Calculated properties

Formula	Symmetry	Case	Theory	Result
In2GeSiO7	Cm, no. 8	Pb_In, 1 of 6 replaced	PET-OMat-S (machine-learned potential)	substitution energy 1.95 eV
Cd3Zn4S3Te4	R3m	Bi substituting for S (site 2 of 3), 1 in 9	CAM-B3LYP	calculated gap between filled and empty levels 0.000 eV